Computed values

r²SCAN gives Li3HTe (Pm-3m) an electric field gradient Vzz at Li of -0.06 ×10²¹ V/m², a quadrupole asymmetry parameter for lithium of 0.00, a modulus of the lithium nuclear quadrupole coupling e²Qq/h of 0.058 MHz, a highest Li NQR frequency of 0.029 MHz, an electric field gradient Vzz at H of 0.00 ×10²¹ V/m² and an electric field gradient Vzz at Te of 0.00 ×10²¹ V/m².

r²SCAN predicts that GaIn4IrY (P4/mmm) has an electric field gradient Vzz at Y of -0.74 ×10²¹ V/m², a quadrupole asymmetry parameter for yttrium of 0.00, an electric field gradient Vzz at In of 22.6 ×10²¹ V/m², a quadrupole asymmetry parameter for indium of 0.53, a modulus of the indium nuclear quadrupole coupling e²Qq/h of 423 MHz and a highest In NQR frequency of 68.8 MHz.

r²SCAN predicts that InCu3Ba2Ge4 (P-4m2) has an electric field gradient Vzz at Ba of 4.44 ×10²¹ V/m², a quadrupole asymmetry parameter for barium of 0.82, a modulus of the barium nuclear quadrupole coupling e²Qq/h of 25.3 MHz, a highest Ba NQR frequency of 14.0 MHz, an electric field gradient Vzz at In of -4.98 ×10²¹ V/m² and a quadrupole asymmetry parameter for indium of 0.00.

r²SCAN gives Al5Rh2Zr (I4/mmm) an electric field gradient Vzz at Zr of -1.14 ×10²¹ V/m², a quadrupole asymmetry parameter for zirconium of 0.00, a modulus of the zirconium nuclear quadrupole coupling e²Qq/h of 4.85 MHz, a highest Zr NQR frequency of 1.45 MHz, an electric field gradient Vzz at Rh of 0.83 ×10²¹ V/m² and a quadrupole asymmetry parameter for rhodium of 0.00.

r²SCAN gives ordered Ba0.75Sr0.25Pt2 (R3m) an electric field gradient Vzz at Sr of 0.01 ×10²¹ V/m².

r²SCAN predicts that HgAg2SiSe2S2 (C2) has an electric field gradient Vzz at Ag of -7.11 ×10²¹ V/m², a quadrupole asymmetry parameter for silver of 0.42, an electric field gradient Vzz at Si of -1.04 ×10²¹ V/m², a quadrupole asymmetry parameter for silicon of 0.57, an electric field gradient Vzz at Se of -23.3 ×10²¹ V/m² and a quadrupole asymmetry parameter for selenium of 0.85.

r²SCAN gives Al3Pt4Zr2 (Cmce) an electric field gradient Vzz at Zr of 3.57 ×10²¹ V/m², a quadrupole asymmetry parameter for zirconium of 0.69, a modulus of the zirconium nuclear quadrupole coupling e²Qq/h of 15.2 MHz and a highest Zr NQR frequency of 4.24 MHz.

r²SCAN gives cubic antiperovskite Ca3GeO (Pm-3m) an electric field gradient Vzz at Ca of -3.90 ×10²¹ V/m², a quadrupole asymmetry parameter for calcium of 0.00, a modulus of the calcium nuclear quadrupole coupling e²Qq/h of 3.85 MHz, a highest Ca NQR frequency of 0.825 MHz, an electric field gradient Vzz at Ge of 0.00 ×10²¹ V/m² and an electric field gradient Vzz at O of 0.00 ×10²¹ V/m².